Calculated properties

near-interface Si dangling bond (back bonds: 2 Si, 1 O) in a Hf₀.₅Zr₀.₅O₂/SiO₂/Si(001) stack, 0.6 Å inside the Si from interface 1, where its top (001) surface meets SiO₂ by DFT-HSE06 (remark: one site in one model; shallow levels aren't counted) -> charge state of lowest formation energy with EF at the silicon valence band edge 1 e, equilibrium defect charge for the Fermi level at EC of Si 0.00 e
Ru(CO)2 adsorbed on Ru(10-11) by optB88-vdW//rev-vdW-DF2 (remark: the same calculation in rev-vdW-DF2 missed its lab check) -> formation energy taking Ru(s), CH₄(g), H₂O(g) and H₂(g) as the reference states 2.04 eV